DFT results

| Compound | Space group | System | Theory | Result |
|---|---|---|---|---|
| Ge3Sc2Se2Te4 | R3m | - | r²SCAN+rVV10 | E_form -0.7 eV per atom |
| Pt4Ag3 | R3 | - | r2SCAN meta-GGA | volumetric mass density 16.32 g/cm³; mean nearest-neighbour distance 2.743 Å; lattice parameter along the a axis 7.484 Å; c lattice constant 6.946 Å; average distance from the Ag site to its 12 nearest neighbors 2.842 Å |
| Ge6Se5Te | C2/m, monoclinic | - | PET-OMat-S (machine-learned potential) | E_form -0.2 eV per atom |
| C20F18N4 | P-1, triclinic | - | GW (G0W0 from r²SCAN) | calculated minimum direct band gap 4.211 eV |
| MgCd2Hg2Te5 | R3m | - | r2SCAN meta-GGA | E_form -0.5 eV per atom |
| orthorhombic silicon(IV) selenide | Ibam, orthorhombic | -1.5% biaxial strain in the (001) plane | MACE-MPA-0+D3(BJ) (machine-learned potential) | lowest ω_opt(Γ) (< 0 if imaginary) 49.77 1/cm |
| Ca5Bi2O2 | P4/mmm | +1.2% biaxial strain in the (001) plane | SOGGA11 | optical transition energy (median) 3.803 eV; E_strained − E_unstrained 1.655 meV/atom; mean in-plane normal stress in the tension-positive convention 1.154 GPa |
| Zn2NiCo11Ru2 | I4/mmm, tetragonal | +2% biaxial strain in the (001) plane | SOGGA11 | magnetic moment 0.7 μB/atom |